Calculated properties

Compound; Case; Functional; Remark; Quadrupole coupling C_Q of ¹⁷O [MHz]
InGaZnO4 (amorphous); "O atom (bonded to 3 In and 1 Ga; 3.34 Å from the defect) at an O vacancy holding two H (charge 0; as one H on metal and a hydroxyl; the missing O was bonded to 3 In; nearest metals In at 2.0 Å, In at 2.1 Å, In at 2.3 Å, Zn at 3.0 Å and Zn at 3.2 Å)"; LAK on r²SCAN geometries; "such values missed their lab check; a learned potential made the glass; it may ionize in a larger cell; includes a lasting rearrangement of the glass"; 3.06